compound & space group & system & functional & remark & result \\
\hline
BaAg$_2$Au$_3$ & P6/mmm, no. 191 & - & LDA & - & bulk modulus 106 GPa \\
PtSn4 & P3121 & - & r2SCAN & - & bulk modulus 73 GPa \\
Ba$_3$SiTe$_5$ & P4/ncc, no. 130 & hydrogen interstitial & r2SCAN, against HSE06's band edges & - & defect's donor level, below the conduction-band bottom 0.67 eV; defect's acceptor level, above the valence-band top 0.78 eV; defect's deepest level, from the nearer band edge 0.67 eV; formation energy of interstitial H⁺ at the valence-band top 0.47 eV \\
Al$_3$PSe$_3$ & Pmm2, no. 25 & - & r2SCAN+rVV10 & - & formation energy -0.9 eV/atom \\
TiFeOs$_2$Al$_2$ & P$\bar{3}$m1, no. 164 & (10$\bar{1}$0) facet & r2SCAN & - & surface energy 2.8 J/m2 \\
KPb$_2$BiSe$_2$S$_2$ & C2/m, no. 12 & neutral lead-site vacancy & r2SCAN+rVV10 & - & change of the net moment by a vacancy 0.00 μB \\
La$_6$Sc$_4$GaAl$_4$BO$_{24}$ & I$\bar{4}$c2, no. 120 & - & an estimate of Ce³⁺'s light (r2SCAN+U ΔSCF and a learned potential's force constants) & - & estimated Stokes shift of Ce³⁺ 0.43 eV; estimated width of each of Ce³⁺'s two emission bands at 300 K 288 meV \\
Rb13K4CuC18O18N18 & C2 & (001) surface & r2SCAN & - & surface energy 0.3 J/m2 \\
Ga$_5$SbAs$_4$ & I$\bar{4}$, no. 82 & (211) facet & r2SCAN+rVV10 & - & surface energy 0.9 J/m2 \\
LiLa2AgO4 & P4/mmm & (210) surface & r2SCAN & - & surface energy 0.7 J/m2 \\
Zr$_8$V$_7$Ge$_8$ & P$\bar{4}$m2, no. 115 & - & r2SCAN & the magnetic order is undecided & net magnetic moment 0.0 μB/atom \\
Sr4NiO6 & R-3c & - & r2SCAN & - & density 5.36 g/cm³; energy above competing phases 18 meV/atom; cohesive energy 5.12 eV/atom \\
Sc$_3$Ag$_2$Zn$_2$ & C2/m, no. 12 & - & r2SCAN & - & density 5.99 g/cm³; cohesive energy 3.23 eV/atom; states at Fermi level 0.704 per eV per atom \\
Sc$_2$GaAlTe$_6$ & P2$_1$/m, no. 11 & - & r2SCAN & - & net magnetic moment 0.0 μB/atom \\
hafnium triselenide (HfSe$_3$) & P2$_1$/m, no. 11 & (001) facet & the study of adsorption in HSE06+D4 (starting from r2SCAN+rVV10's structures) & - & adsorption energy of CO by HSE06+D4 -0.13 eV \\
H-phase Ti$_2$AlC & - & - & r2SCAN & - & volume 14 Å³/atom \\